Computed values

| formula | symmetry | method | result |
|---|---|---|---|
| Mg3ZnCl8 | P1 | SevenNet-l3i5 (machine-learned potential) | ΔH_f -1.66 eV/atom |
| Sc4InN5 | R-3m | PET-MAD-S 1.6 (machine-learned potential) | isotropic shear modulus μ (Hill approximation) 143.6 GPa; Hill-averaged Young's modulus 346.5 GPa; elastic stiffness constant C11 408.1 GPa; elastic stiffness constant C12 97.38 GPa; elastic stiffness constant C13 87.56 GPa; elastic stiffness constant C33 407.9 GPa |
| SrPbMgMoO6 | I-4 | DFT-PBE | mean atomic volume 13.0 Å3/atom |
| HfSnO4 | I41md | DFT-PBEsol | calculated E_gap 2.23 eV |